DFT results

With GGA-PBEsol, we obtain for Sr2NbTiO6 (space group P4/mmm) an electronic DOS in a window of about ±0.4 eV centered on the Fermi energy of 0.192 states/eV per atom.
With GGA-PBE, we obtain for a substitutional Cd impurity at the Zn site (CdZn) in Mg<sub>2</sub>Cu<sub>3</sub>Zn (space group R-3m) (1 of 4 replaced) (remark: doubtful) a substitution energy of 0.6 eV.
Calculations on a (11-20) slab of hexagonal WN (space group P-6m2) (5.7 Å thick film) with GGA-PBEsol yield an electronic DOS in a window of about ±0.2 eV centered on the Fermi energy of 0.332 states/eV per atom.
With revPBE, we obtain for VCrTe<sub>3</sub> (space group R-3) (remark: doubtful: it includes the strain energy of another functional's geometry) a formation enthalpy of -0.3 eV/atom.
With PBE+D3(BJ), we obtain for the neutral Be vacancy (VBe) (site 1 of 3) in Be<sub>3</sub>Cu (space group C2/m) (cell size N<sub>atoms</sub> = 24) an electronic DOS in a window of about ±0.4 eV centered on the Fermi energy of 0.165 states/eV per atom.
With PET-MAD-S 1.6 (machine-learned potential), we obtain for KRb3Bi8 (space group P-4m2) a formation enthalpy of -0.4 eV/atom.
Calculations on TiCoNiSi6 (space group P3m1) with PW91 yield an electronic DOS in a window of about ±0.4 eV centered on the Fermi energy of 0.299 states/eV per atom.
With PET-OMat-S (machine-learned potential), we obtain for the neutral Al vacancy (VAl) (site 5 of 6) in InAl<sub>3</sub>N<sub>4</sub> (space group P3m1) (supercell size: 48 atoms, reference: pure elements) a formation enthalpy of 8.7 eV.